Computed values

- the reaction CH2CHO* → CHCHO* + H* on Mo(321): rev-vdW-DF2 (remark: not checked against measurements) reaction energy (each species adsorbed separately) -0.45 eV